Computed values

## Ru(0001) (clean surface), surface Ru atom (bonded to 9 Ru, and to N of the adsorbate; 0.1 Å above the adsorbate-free surface's top heavy atom; one of 3 alike) beside intact adsorbed SiH(NMe2)3, coverage = 0.99/nm2
r²SCAN ΔSCF on r²SCAN+rVV10 geometries results
remark: its lab check passed, but had no case like this; at best metastable, as a reacted form is lower
Ru 3d5/2 core-electron binding energy (CEBE) from E_F on a scale anchored to one measured line: 279.82 eV
Ru 3d5/2 core-level shift with respect to the substrate line: -0.18 eV
ΔBE_initial(Ru 3d5/2) vs. substrate peak: -0.15 eV
final-state (screening) contribution to the Ru 3d5/2 binding energy shift from the substrate line: -0.03 eV